Compound & Space group & System & Method & Result \\
\hline
Sn2CuAu & P3m1 & Li-for-Au substitution (Li_Au) (site 2 of 3), doped with 11.1% lithium & GGA-PBE & unit cell dimension a 4.293 Å; lattice parameter c 16.07 Å; average distance from the dopant site to its 8 nearest neighbors 2.828 Å; atomic volume change ΔΩ/Ω_0 -0.631 % \\
SnHfS2Te2 & P3m1 & Bi-for-Sn substitution (Bi_Sn), -0.5% biaxial strain in the (0001) plane, 1/4 doping & PBE+D3(BJ) & unit cell dimension a 3.774 Å; lattice parameter c 12.79 Å; average distance from the dopant site to its 6 nearest neighbors 2.897 Å; atomic volume change ΔΩ/Ω_0 0.646 % \\
ordered Zr0.5Ti0.5O2 & Pmc2_1 & N-for-O substitution (N_O) (next to 1 Ti and 2 Zr), 1-in-16 replacement & GGA-PBEsol & unit cell dimension a 3.881 Å; unit-cell edge length b 9.289 Å; lattice parameter c 6.173 Å; average distance from the dopant site to its 3 nearest neighbors 2.057 Å; atomic volume change ΔΩ/Ω_0 0.769 % \\
MnCoCTe & Pmn2_1 & As-for-C substitution (As_C), 1-in-8 replacement & GGA-PBEsol & unit cell dimension a 2.995 Å; unit-cell edge length b 6.865 Å; lattice parameter c 5.445 Å; average distance from the dopant site to its 5 nearest neighbors 2.418 Å; atomic volume change ΔΩ/Ω_0 2.804 % \\
WMo2Te6 & P3m1 & Fe substituting for Mo (site 2 of 2), 1 in 8 & rev-vdW-DF2 & unit cell dimension a 3.545 Å; lattice parameter c 21.08 Å; average distance from the dopant site to its 6 nearest neighbors 2.655 Å; atomic volume change ΔΩ/Ω_0 -0.252 % \\
ordered In0.75Ga0.25As0.5Sb0.5 & Pm & Se-for-As substitution (Se_As) (5-fold site), 1-in-8 replacement & GGA-PBEsol & unit cell dimension a 6.204 Å; unit-cell edge length b 5.649 Å; lattice parameter c 6.232 Å; average distance from the dopant site to its 5 nearest neighbors 2.879 Å; atomic volume change ΔΩ/Ω_0 0.419 % \\
Co6Ru & C2/m & Al-for-Co substitution (Al_Co) (next to 10 Co and 2 Ru), doped with 8.33% aluminum & GGA-PBEsol & unit cell dimension a 7.872 Å; unit-cell edge length b 3.529 Å; lattice parameter c 5.574 Å; average distance from the dopant site to its 12 nearest neighbors 2.527 Å; atomic volume change ΔΩ/Ω_0 1.709 % \\
SnSbPS6 & R3 & In-for-Sn substitution (In_Sn), 1-in-4 replacement & PBE+D3(BJ) & unit cell dimension a 6.213 Å; lattice parameter c 19.59 Å; average distance from the dopant site to its 6 nearest neighbors 2.670 Å; atomic volume change ΔΩ/Ω_0 -0.929 % \\
As2S3 & C2/m & Ge substituting for As (6-fold site), 1 in 12 & PBE+D3(BJ) & unit cell dimension a 12.83 Å; unit-cell edge length b 3.571 Å; lattice parameter c 8.936 Å; average distance from the dopant site to its 6 nearest neighbors 2.524 Å; atomic volume change ΔΩ/Ω_0 -0.509 % \\
Nb2TaCN2 & P3m1 & - & GGA-PBE & unit cell dimension a 2.990 Å; lattice parameter c 8.623 Å \\
MoSi7C8 & R3m & Ga-for-Si substitution (Ga_Si) (site 5 of 7), doped with 14.3% gallium & r²SCAN & unit cell dimension a 3.118 Å; lattice parameter c 62.08 Å; average distance from the dopant site to its 4 nearest neighbors 1.996 Å; atomic volume change ΔΩ/Ω_0 2.271 % \\
SnCuO2 & P4mm & - & PBE+D3(BJ) & unit cell dimension a 3.847 Å; lattice parameter c 4.136 Å; density 5.813 g/cm³; average nearest-neighbor distance 2.032 Å; mean interlayer distance 4.136 Å \\
HfZrSe4 & P-3m1 & Cl substituting for Se (site 4 of 4), 1 in 24 & PBE+D3(BJ) & unit cell dimension a 3.713 Å; lattice parameter c 24.27 Å; average distance from the dopant site to its 3 nearest neighbors 2.692 Å; atomic volume change ΔΩ/Ω_0 -0.567 % \\
Al6C3N2 & R-3m & O-for-C substitution (O_C) (4-fold site), doped with 16.7% oxygen & GGA-PBE & unit cell dimension a 3.254 Å; lattice parameter c 41.81 Å; average distance from the dopant site to its 4 nearest neighbors 2.167 Å; atomic volume change ΔΩ/Ω_0 0.860 % \\
Zn3Cd3S4Se2 & P3m1 & Ga-for-Cd substitution (Ga_Cd) (site 2 of 3), 1-in-9 replacement & GGA-PBEsol & unit cell dimension a 4.002 Å; lattice parameter c 19.85 Å; average distance from the dopant site to its 4 nearest neighbors 2.460 Å; atomic volume change ΔΩ/Ω_0 -0.247 % \\
AlGa2As2Sb & Imm2 & - & r²SCAN & unit cell dimension a 4.128 Å; unit-cell edge length b 4.132 Å; lattice parameter c 17.48 Å \\